compound  symmetry  experiment  functional  ΔE_f [eV atom⁻¹]
Fe9Co2Mn  P4/mmm  -  PBEsol  0.02
HgF  I4/mmm  formation enthalpy -246.2 kJ/mol (298 K)  rev-vdW-DF2  -1.27